Calculated properties

Calculations on a (001)-oriented orthorhombic Ni5Co6Fe surface [Immm] (film 15.5 angstroms in thickness) with r2SCAN meta-GGA yield a total magnetic moment per atom of 1.48 μB/atom.

With DFT (PBEsol), we obtain for Au-site Pt in L10 CuAu [P4/mmm] (1/16 substitution) a DOS within ~0.4 eV of E_F of 0.278 states/eV per atom.

Calculations on a (11-20)-oriented rhombohedral LaSrTeSe surface [R3m] (film 6.6 angstroms in thickness) with HSE06 hybrid DFT yield a theoretical band gap E_g of 0.00 eV.

Calculations on vanadium-site Fe (site 1 of 4) in trigonal V8Ti3Zr [P3m1] (1/24 substitution) with r2SCAN+rVV10 yield a DOS within ~0.4 eV of E_F of 1.653 states/eV per atom.

Calculations on a neutral missing Ag atom (13-fold site) in tetragonal Ag4La3Mg [P4/mmm] (cell size N_atoms = 32) with DFT (PBEsol) yield a DOS within ~0.4 eV of E_F of 0.922 states/eV per atom.

Calculations on neutral antisite Co on the Ir sublattice in cubic Co4IrZr [F-43m] (cell size N_atoms = 24) with r2SCAN meta-GGA yield a mean radial displacement of the defect's first coordination shell (positive outward) of -0.006 Å and a maximum atomic displacement in the host lattice of 0.010 Å.

Calculations on Fe4PdPtNi10 [P2/m] with r2SCAN meta-GGA yield a total magnetic moment per atom of 1.28 μB/atom.

Calculations on a (11-20)-oriented hexagonal AlNbZrC surface [P-6m2] (film 7.9 angstroms in thickness) with r2SCAN+rVV10 yield a workfunction of 3.28 eV.

With HSE06 hybrid DFT, we obtain for S-site As (next to 1 Mo and 2 W) in a sheet of MoWS2Te2 (1/12 substitution) (remark: doubtful: it includes the strain energy of another functional's geometry) a substitutional energy of 1.80 eV.

With DFT (PBEsol), we obtain for a (11-20)-oriented trigonal MoW2SiC4 surface [P3m1] (film 6.2 angstroms in thickness) (remark: doubtful: the cell isn't fully relaxed) a workfunction of 4.70 eV.

Calculations on As-site Se in orthorhombic AgAsS [Pnma] (1/8 substitution) with SOGGA (remark: doubtful) yield a substitutional energy of 0.57 eV.

With rVV10, we obtain for a sheet of triclinic diindium tritelluride [P1] (1L nanosheet) an energy of cleavage of 0.37 J/m².

Calculations on cubic GaZnAg2Zr12 [Fm-3] with PET-MAD-S 1.6 (machine-learned potential) yield a formation energy per atom of -0.11 eV atom⁻¹.

Calculations on a (110)-oriented tetragonal AlGaSb2 surface [I-42d] (film 4.3 angstroms in thickness) with r2SCAN meta-GGA yield a theoretical minimum direct band gap of 1.689 eV.

With r2SCAN meta-GGA, we obtain for a (001)-oriented tetragonal HgP2 surface [P4_32_12] (film 9.8 angstroms in thickness) (remark: doubtful: it includes the strain energy of another functional's geometry) a γ_surf of 0.40 J/m².

With r2SCAN+D3(BJ), we obtain for Nb4Te7S [P3m1] (remark: doubtful: the cells may differ in a second way, such as a distortion that only some of them made, so their differences needn't come from the stated change) a DOS within ~0.4 eV of E_F of 0.701 states/eV per atom and a ΔH_mix relative to NbTe2 (P-3m1) and NbS2 (P-3m1) of 14.57 meV/atom.

With DFT (PBEsol), we obtain for the (100) surface of NiAgCu2 [I4/mmm] (5.6 Å film) a γ_surf of 1.77 J/m².

Calculations on a (10-10) film of RhHfAs (approximately 11 Å thick, indexed in the ordered unit cell, with Ti on the outermost Hf sites) with r2SCAN meta-GGA yield a DOS within ~0.2 eV of E_F of 0.612 states/eV per atom.

Calculations on Cl-site F (1-fold site) in monoclinic Hg2PdRb2Cl8 [C2/m] (1/16 substitution) with HSE06 hybrid DFT yield an a-axis length of 11.64 Å, a lattice parameter b of 7.085 Å, a lattice parameter c of 10.10 Å, a d_avg (doped site to nearest atom) of 2.007 Å and a relative change in volume per atom of -0.830 %.

Calculations on neutral antisite Ge on the Si sublattice in tetragonal SnSiGe2 [P-4m2] (supercell size: 32 atoms, reference: pure elements) with vdW-DF-C09 (remark: doubtful: it includes the strain energy of another functional's geometry) yield a ΔE_f of -0.07 eV.

With r2SCAN+SOC, we obtain for a neutral Sc-on-Bi antisite in Sc3P2Bi [P63/mmc] (36-atom cell, from the pure elements) a ΔE_f of 2.69 eV.

With r2SCAN meta-GGA, we obtain for a (100)-oriented monoclinic aluminium arsenate surface [P2_1] (film 13.3 angstroms in thickness) (remark: doubtful: a missing or small moment may come from starting with too little spin, or none) a γ_surf of 2.11 J/m².

With DFT (PBEsol), we obtain for monoclinic H2VO3 [C2/c] a maximum spin magnetic moment on a single atom of 1.145 μB.

With r2SCAN meta-GGA, we obtain for Ga-site In (4-fold site) in orthorhombic Ga3CuBa2Ge4 [C222] (1/9 substitution) a DOS within ~0.4 eV of E_F of 0.279 states/eV per atom.

Calculations on K2O6IBr [R3m] with SCAN (remark: doubtful: the cell and its end members may not have kept one structure) yield a ΔH_mix relative to KO3Br (R3m) and KO3I (R3m) of 12.55 meV/atom.

With optB88-vdW, we obtain for a neutral Al-on-Pd antisite in PdCuZnAl [P4mm] (32-atom cell) a DOS within ~0.4 eV of E_F of 0.264 states/eV per atom.

Calculations on tetragonal Al2VTi [P4/mmm] with SevenNet-l3i5 (machine-learned potential) yield a volume of 15.2 A^3/atom.

Calculations on a (110)-oriented tetragonal AgMn2Hf3 surface [P4/mmm] (film 8.8 angstroms in thickness) with v2-sregTM yield a workfunction of 4.25 eV.

With HSE06 hybrid DFT, we obtain for cubic AcOH [F-43m] a theoretical widest gap in the density of states around E_F of 4.949 eV and a theoretical HOMO-LUMO gap of 4.949 eV.

With r2SCAN+rVV10, we obtain for Al-site Cr in delafossite silver aluminum oxide [R-3m] (1/16 substitution) a net spin magnetic moment per cell of 3 μB and a maximum spin magnetic moment on a single atom of 2.552 μB.

Calculations on Nb2WMoSe8 [P3m1] with GFN1-xTB (tight binding) (remark: doubtful: it relaxed to a cell whose proportions differ from the given one's by over 8%) yield a DOS within ~0.4 eV of E_F of 0.570 states/eV per atom.

Calculations on Bi-site Fe in trirutile Bi2MgO6 (1/8 substitution) with r2SCAN+rVV10 yield a substitutional energy of 0.38 eV.